According to r2SCAN meta-GGA, Pb6SiS8 [F-43m, No. 216] has an enthalpy of formation of -0.56 eV/atom.
At the DFT (PBEsol) level, TlRhS2 [R3m] shows an enthalpy of formation of -0.47 eV/atom.
According to DFT (PBEsol), YTaN2O [P4mm, No. 99] (remark: doubtful: it relaxed to a cell whose proportions differ from the given one's by over 8%) has an enthalpy of formation of -1.98 eV/atom.
At the DFT (PBEsol) level, CaMgNiGa2 [P4/mmm, No. 123] shows an enthalpy of formation of -0.30 eV/atom.
According to DFT (PBEsol), Ag2HgGeS2Se2 [Fmm2] has an enthalpy of formation of -0.20 eV/atom.
At the PET-MAD-S 1.6 (machine-learned potential) level, Al3Y3AgCuHg [P-6, No. 174] shows an enthalpy of formation of -0.52 eV/atom.
At the DFT-LDA level, Li2PdBr6 [R-3, No. 148] shows an enthalpy of formation of -1.16 eV/atom.
At the mBEEF level, PtNi5Si6 [Pmm2, No. 25] shows an enthalpy of formation of -0.42 eV/atom.
According to PET-OMat-S (machine-learned potential), AgAl5 [P-3m1, No. 164] has an enthalpy of formation of -0.02 eV/atom.
According to HSE06 hybrid DFT, LuPt3Ge [P4mm, No. 99] has an enthalpy of formation of -1.05 eV/atom.
According to DFT (PBEsol), RhCo4 [I4/m, No. 87] has an enthalpy of formation of 0.06 eV/atom.
According to r2SCAN meta-GGA, Ti5Mo [Amm2, No. 38] has an enthalpy of formation of 0.03 eV/atom.
At the r2SCAN+D3(BJ) level, VW3S4Te4 [Pm, No. 6] shows an enthalpy of formation of -0.52 eV/atom.
According to r2SCAN meta-GGA, TaPd [Pm-3m] has an enthalpy of formation of 0.03 eV/atom.
According to SCAN+rVV10, SnSTe [P2_1/m, No. 11] has an enthalpy of formation of -0.27 eV/atom.
At the OFR2 level, CaRuCuSi2 [I-4m2, No. 119] shows an enthalpy of formation of -0.51 eV/atom.
According to HSE06 hybrid DFT, SrPtZn4 [P-6m2, No. 187] (remark: doubtful: it includes the strain energy of another functional's geometry) has an enthalpy of formation of -0.42 eV/atom.
According to DFT (PBEsol), NaPtO6I [P312] has an enthalpy of formation of -0.84 eV/atom.
At the vdW-DF2 level, Mo2Ti2S3Te5 [P3m1] shows an enthalpy of formation of -0.57 eV/atom.
According to PET-OMAD-S (machine-learned potential), NbRuGe [P-6m2, No. 187] has an enthalpy of formation of -0.42 eV/atom.
At the r2SCAN meta-GGA level, MgIn2AlSn2 [Ibam] shows an enthalpy of formation of 0.02 eV/atom.
According to SevenNet-l3i5 (machine-learned potential), FeNi [R-3m, No. 166] has an enthalpy of formation of -0.04 eV/atom.
According to DFT-LDA, C2P2Te3 [Pnma, No. 62] (remark: doubtful: it includes the strain energy of another functional's geometry) has an enthalpy of formation of 1.10 eV/atom.
At the optPBE-vdW level, Ta2IrNi8 [C2/m, No. 12] (remark: doubtful: it includes the strain energy of another functional's geometry) shows an enthalpy of formation of -0.26 eV/atom.